Computed values

Calculations on I41/amd TiO2 (anatase) as a freestanding (001) slab 5 cation layers thick (without adsorbed species) with r2SCAN+rVV10 (remark: not checked against measurements; these methods wrongly put other TiO2 phases below rutile) yield a formation energy from the bulk rutile polymorph (P42/mnm) of 478.7 meV per cation and an E_bulk(parent crystal) − E_bulk(rutile, P42/mnm) of -4.3 meV per cation.